Simulation summary

| Compound | Space group | Theory | Result |
|---|---|---|---|
| rhombohedral ordered Zr₀.₇₅Ti₀.₂₅Se₂ | No. 166 | r²SCAN+rVV10 | bulk elastic modulus 33 GPa |
| rhombohedral Na₂MgMn₂O₆ | No. 148 | r²SCAN+U | mean-field estimate of the ordering temperature 68 K; Curie–Weiss θ 68 K |